First-principles data

Hf2ZrTiPt4S16 in C2/m by HSE06+D3 (remark: doubtful: the cell and its end members may not have kept one structure) => E_mix (ref. HfZrPt₂S₈ and HfTiPt₂S₈, both P2/m) -0.347 meV atom⁻¹